crystal, functional, remark, result
monoclinic MoTe₂ (001) on top of cubic GaSb (110), r²SCAN+rVV10 with HSE06 band edges, this method failed a lab check: a barrier's change between two metals on one substrate, n-SBH 0.727 eV; p-SBH -0.113 eV
In (101)–monolayer α-In₂Se₃ (tetrahedral In down) interface, r²SCAN+rVV10 with HSE06 band edges, "this method failed a lab check: a barrier's change between two contacts, against spectra", n-SBH 0.180 eV; p-SBH 1.36 eV
cubic ScRh₃ (111) on top of tetragonal CdAs₂ (100), r²SCAN+rVV10 with HSE06 band edges, this method failed a lab check: a barrier's change between two metals on one substrate, n-SBH 0.0869 eV; p-SBH 0.822 eV
orthorhombic YSi (111) on top of rhombohedral Ba₃V₂O₈ (011̄5), r²SCAN+rVV10 with HSE06 band edges, this method failed a lab check: a barrier's change between two metals on one substrate, n-SBH 0.555 eV; p-SBH 4.79 eV
YF₃ (001) with a Ru (0001) overlayer, r²SCAN+rVV10 with HSE06 band edges, -, n-SBH 4.21 eV
"P63/mmc Ti2AlN(0001) on F-43m ZnSe(111)B, fit 2", r²SCAN+rVV10 with HSE06 band edges, this method failed a lab check: a barrier's change between two metals on one substrate, n-SBH 0.800 eV; p-SBH 1.54 eV
"P-6m2 WC(10-10) on Pnma BeAl2O4(010), fit 2", r²SCAN+rVV10 with HSE06 band edges, this method failed a lab check: a barrier's change between two metals on one substrate, n-SBH 3.81 eV; p-SBH 4.59 eV
WO₃ (001) with a Ni (001) overlayer, r²SCAN+rVV10 with HSE06 band edges, -, n-SBH 0.251 eV
P63/mmc C(0001) on P-1 CaGe2O5(10-1), r²SCAN+rVV10 with HSE06 band edges, this method failed a lab check: a barrier's change between two metals on one substrate, n-SBH 2.01 eV; p-SBH 2.66 eV
Fm-3m NbN(100) on P-3m1 Ge2Sb2Te5(0001), r²SCAN+rVV10 with HSE06 band edges, this method failed a lab check: a barrier's change between two metals on one substrate, n-SBH -0.234 eV; p-SBH 0.567 eV
"tetragonal TaP (101) on top of cubic BeTe (100), lattice match 2", r²SCAN+rVV10 with HSE06 band edges, this method failed a lab check: a barrier's change between two metals on one substrate, n-SBH 1.58 eV; p-SBH 0.802 eV
cubic Rh (111) on top of monoclinic Lu₂SiO₅ (111̄), r²SCAN+rVV10 with HSE06 band edges, this method failed a lab check: a barrier's change between two metals on one substrate, n-SBH 2.92 eV; p-SBH 3.60 eV
"cubic Ta (110) on top of trigonal CaMg₂As₂ (0001), lattice match 3", r²SCAN+rVV10 with HSE06 band edges, this method failed a lab check: a barrier's change between two metals on one substrate, n-SBH 0.415 eV; p-SBH 1.43 eV
orthorhombic NiSi (001) on top of tetragonal ZrGeO₄ (001), r²SCAN+rVV10 with HSE06 band edges, this method failed a lab check: a barrier's change between two metals on one substrate, n-SBH 0.998 eV; p-SBH 4.82 eV
monolayer MoSi2N4 on Rh(111), r²SCAN+rVV10 with HSE06 band edges, "this method failed a lab check: a barrier's change between two contacts, against spectra", n-SBH 0.771 eV; p-SBH 1.61 eV
V₃Si/ZnTe (001) Schottky contact, r²SCAN with HSE06 band edges, this method failed a lab check: a barrier's change between two contacts on one III–V crystal; this method failed a lab check: a barrier's change between two nitrides or other such compounds on Si or Ge, n-SBH 1.55 eV; p-SBH 0.409 eV